Simulation summary

NaGeP (space group P3m1) / DFT-r2SCAN / computed smallest valence-to-conduction band gap at the same k-point: 1.907 eV
W2Ru6AlGa3 (space group I4mm) / DFT-PBEsol / bulk modulus: 249 GPa
Ca2SnP2 (space group Cmc21) / DFT-PBEsol / formation energy from the elements: -0.83 eV per atom
BaPdInZn2 (space group I4mm) / DFT-PBEsol / product of resistivity and electron mean free path in the ab plane: 14.83 10⁻¹⁶ Ω m² / ρλ along the c-axis: 13.98 10⁻¹⁶ Ω m² / Poisson's ratio (Voigt–Reuss–Hill average): 0.407 / polycrystalline longitudinal elastic wave velocity v_l: 3.246 km/s / S-wave velocity of the polycrystalline material: 1.288 km/s / θ_D^el: 153.1 K
MgS2 (space group Pa-3), (001) biaxial strain, ε_∥ = +2%, ε_⊥ = 0 / vdW-DF3-opt2 / energy difference ΔE with respect to the unstrained lattice: 6.969 meV/atom / average in-plane normal stress (+ tensile, − compressive): 2.814 GPa
Mg2BiSbO6 (space group R-3) / r2SCAN+rVV10 / computed E_g: 3.39 eV
Zr6NiIn2 (space group P-62m) / DFT-HSE06 / formation energy from the elements: -0.31 eV per atom
InAl4N2As3 (space group R3m) / DFT-r2SCAN (remark: doubtful) / c lattice constant: 46.84 Å